Computed values

- W2CoNiSi2 (Ama2): DFT (r2SCAN) shear modulus of elasticity 173 GPa, modulus of elasticity 435 GPa
- CaRhIn (Pnma): DFT (r2SCAN) shear modulus of elasticity 25 GPa, modulus of elasticity 68 GPa
- PbCrO3 (R-3): r2SCAN+rVV10 shear modulus of elasticity 31 GPa, modulus of elasticity 77 GPa
- HgPd2Se3 (P-3m1): r2SCAN+rVV10 shear modulus of elasticity 24 GPa, modulus of elasticity 65 GPa
- NaCaScF6 (P3): DFT (r2SCAN) shear modulus of elasticity 49.6 GPa, modulus of elasticity 126 GPa
- WCoSi (Cmcm): DFT (r2SCAN) shear modulus of elasticity 183.5 GPa, modulus of elasticity 459 GPa
- layered alpha-lithium aluminium oxide: r2SCAN+rVV10 shear modulus of elasticity 119 GPa, modulus of elasticity 286 GPa
- caesium uranate (Cs2UO4) (I4/mmm): DFT (r2SCAN) shear modulus of elasticity 24 GPa, modulus of elasticity 62 GPa
- WNBr3 (P-421m): r2SCAN+rVV10 shear modulus of elasticity 12 GPa, modulus of elasticity 30 GPa
- WReNi2Ir2 (P2_1/m): DFT (r2SCAN) shear modulus of elasticity 143 GPa, modulus of elasticity 374 GPa
- CaMo2O7 (P-1): DFT (r2SCAN) shear modulus of elasticity 12 GPa, modulus of elasticity 30 GPa
- CsScO2 (P6_3/mmc): DFT (r2SCAN) shear modulus of elasticity 54 GPa, modulus of elasticity 138 GPa
- Na2(OH)I (Pnma): DFT (PBE) shear modulus of elasticity 2.8 GPa, modulus of elasticity 8 GPa
- FeAu (P4/mmm): DFT (r2SCAN) shear modulus of elasticity 50 GPa, modulus of elasticity 135 GPa
- BaBe4O5 (Cmm2): DFT (r2SCAN) shear modulus of elasticity 62 GPa, modulus of elasticity 158 GPa
- Cr3BO6 (Pnma): r2SCAN+U shear modulus of elasticity 123.3 GPa, modulus of elasticity 311 GPa
- ScHfTaO6 (P42nm): r2SCAN+rVV10 shear modulus of elasticity 105 GPa, modulus of elasticity 272 GPa
- ZrFeBe2 (R-3m), spin-unpolarized: DFT (r2SCAN) shear modulus of elasticity 53 GPa, modulus of elasticity 141 GPa
- Pr2NiCoO6 (R-3): DFT (r2SCAN) shear modulus of elasticity 80 GPa, modulus of elasticity 210 GPa
- SnPO4 (C2): r2SCAN+rVV10 shear modulus of elasticity 30 GPa, modulus of elasticity 72 GPa
- LuPtSn (F-43m): DFT (r2SCAN) shear modulus of elasticity 40 GPa, modulus of elasticity 106 GPa
- MgCuZn (Imma): DFT (r2SCAN) shear modulus of elasticity 61 GPa, modulus of elasticity 150 GPa
- EuIr2B2 (Fddd): DFT (PBE) shear modulus of elasticity 62.2 GPa, modulus of elasticity 167 GPa
- RbSc2F7 (I4/mmm): r2SCAN+rVV10 shear modulus of elasticity 31 GPa, modulus of elasticity 82 GPa
- TaPb2 (I4/mmm): DFT (r2SCAN) shear modulus of elasticity 36 GPa, modulus of elasticity 92 GPa
- barium nickel tungstate (Ba2NiWO6) (Fm-3m): DFT (r2SCAN) shear modulus of elasticity 76 GPa, modulus of elasticity 195 GPa
- Hf2Ta3C3N2 (I4/mmm): DFT (r2SCAN) shear modulus of elasticity 200 GPa, modulus of elasticity 491 GPa
- TaV4P5 (P-6m2): DFT (r2SCAN) shear modulus of elasticity 124 GPa, modulus of elasticity 304 GPa
- YCuSi (P-62m): DFT (PBE) shear modulus of elasticity 57 GPa, modulus of elasticity 144 GPa
- TlTaO3 (P4mm): DFT (r2SCAN) shear modulus of elasticity 33 GPa, modulus of elasticity 86 GPa
- NaGeTaO5 (C2/c): DFT (r2SCAN) shear modulus of elasticity 53 GPa, modulus of elasticity 133 GPa
- CeCr3Re4O12 (Im-3): r2SCAN+U shear modulus of elasticity 75.1 GPa, modulus of elasticity 204 GPa